Calculated properties

With RPBE, we obtain for the (01-11) surface of NiAuIn2 in P-3m1 (no spin) a vacuum work function of 4.1 eV. Calculations on the Li3Pt2Y(20-1) surface in C2/m, #12 with r2SCAN yield a vacuum work function of 2.7 eV. With r2SCAN, we obtain for the P2Pd2Zr(10-11) surface in P-3m1, #164 a vacuum work function of 4.5 eV. Calculations on the (001) surface of Ti3Re2Sn in P4/mmm with r2SCAN yield a vacuum work function of 4.4 eV. With r2SCAN+rVV10, we obtain for the (101) surface plane of Hf2N (dihafnium nitride) in P4_2/mnm, #136 a vacuum work function of 3.4 eV. With r2SCAN, we obtain for the (11-20) surface of Mo2Co3Si in P63/mmc a vacuum work function of 4.4 eV. Calculations on the GeIr(010) surface in Pnma, #62 with PBEsol yield a vacuum work function of 4.8 eV. Calculations on the Si4V5(001) surface in Pnma, #62 with r2SCAN yield a vacuum work function of 4.6 eV.